DFT results

| Formula | Symmetry | System | Functional | Remark | Result |
|---|---|---|---|---|---|
| Zr2Br5Cl3 | P1 | -2.4% biaxial strain in the (010) plane | PBE+D3(BJ) | doubtful | hole eff. mass (directional harmonic avg.) 1.464 m0 |
| GeBi2Te4 | - | free-standing 2D crystal | DFT-PBEsol | - | hole eff. mass (directional harmonic avg.) 0.555 m0; mean in-plane stiffness (2D Young's modulus) 81.10 N/m |